* silver mercuric iodide (P2_1/m): r²SCAN ΔEf -0.3 eV/atom
* lead metastannate (R3c): GGA-PBE ΔEf -1.4 eV/atom